{"compound": "La2Ni2In", "space_group": "P4/mbm", "method": "r²SCAN", "highest phonon energy ħω_max [meV]": 18}
{"compound": "Gd2V2O7", "space_group": "No. 5", "method": "r²SCAN+U", "remark": "has imaginary modes; without LO-TO splitting", "highest optical phonon frequency at Γ [cm^-1]": 789}
{"compound": "Ti2GeO6", "space_group": "Ibam", "system": "electrons", "method": "HSE06+SOC", "S (300 K, doping 1e+18 cm⁻³) [μV/K]": -615, "S (300 K, doping 1e+19 cm⁻³) [μV/K]": -418, "S (300 K, doping 1e+20 cm⁻³) [μV/K]": -229, "S (300 K, doping 1e+21 cm⁻³) [μV/K]": -105}
{"compound": "Mg4MnTe4Se", "space_group": "No. 82", "method": "r²SCAN+rVV10 and HSE06", "stiffness matrix element C16 [GPa]": 5.5}
{"compound": "LaSn", "space_group": "No. 63", "method": "r²SCAN", "critical temperature Tc (Coulomb pseudopotential μ* = 0.10) [K]": 0.28, "critical temperature Tc (Coulomb pseudopotential μ* = 0.16) [K]": 0.00}
{"compound": "ordered W0.5Mo0.5Se2", "space_group": "No. 35", "system": "p-type transport", "method": "HSE06+SOC", "S (900 K, doping 1e+18 cm⁻³) [μV/K]": 675, "S (900 K, doping 1e+19 cm⁻³) [μV/K]": 478, "S (900 K, doping 1e+20 cm⁻³) [μV/K]": 284, "S (900 K, doping 1e+21 cm⁻³) [μV/K]": 110}
{"compound": "Zn2InPN4", "space_group": "No. 31", "method": "r²SCAN", "√⟨u²⟩ per Cartesian component for Zn at 298 K [Å]": 0.071, "√⟨u²⟩ per Cartesian component for In at 298 K [Å]": 0.066, "√⟨u²⟩ per Cartesian component for P at 298 K [Å]": 0.054, "√⟨u²⟩ per Cartesian component for N at 298 K [Å]": 0.066}
{"compound": "Sr2SiO4", "space_group": "Fddd", "system": "at 300 K", "method": "r²SCAN", "cubic force at classical thermal amplitudes (% of harmonic)": 15, "percent 4-phonon contribution to τ⁻¹ of heat-carrying phonons": 6, "percentage contribution of tunneling to thermal conductivity": 7}